DFT results

Q: What does a collision-limit estimate on CCSD(T)//PBE0-D3(BJ) give for the gas-phase reaction Cr(CO)5(PF3) → Cr(CO)5 + PF3 (remark: not checked against measurements)?
A: The upper-bound log10 k(p→∞) at 200 °C, with k in s⁻¹ is -1.2, the upper-bound log10 k(p→∞) at 300 °C, with k in s⁻¹ is 2.2 and the upper-bound log10 k(p→∞) at 400 °C, with k in s⁻¹ is 4.6.

Task: estimate the a collision-limit estimate on ωB97M(2)//PBE0-D3(BJ) result for the gas-phase reaction Zr(NMe2)3(OEt) → Zr(NMe2)3 + OEt (remark: not checked against measurements).
Answer: upper-bound log10 k(p→∞) at 200 °C, with k in s⁻¹ -34.7, upper-bound log10 k(p→∞) at 300 °C, with k in s⁻¹ -25.3 and upper-bound log10 k(p→∞) at 400 °C, with k in s⁻¹ -18.7

Task: estimate the a collision-limit estimate on CCSD(T)//PBE0-D3(BJ) result for the gas-phase reaction MoF5(OH) → MoF5 + OH (remark: not checked against measurements).
Answer: upper-bound log10 k(p→∞) at 200 °C, with k in s⁻¹ -11.8, upper-bound log10 k(p→∞) at 300 °C, with k in s⁻¹ -6.6 and upper-bound log10 k(p→∞) at 400 °C, with k in s⁻¹ -2.9

Task: estimate the a collision-limit estimate on ωB97M(2)//PBE0-D3(BJ) result for the gas-phase reaction AlF3(PMe3) → AlF3 + PMe3 (remark: not checked against measurements).
Answer: upper-bound log10 k(p→∞) at 200 °C, with k in s⁻¹ 2.0, upper-bound log10 k(p→∞) at 300 °C, with k in s⁻¹ 4.7 and upper-bound log10 k(p→∞) at 400 °C, with k in s⁻¹ 6.7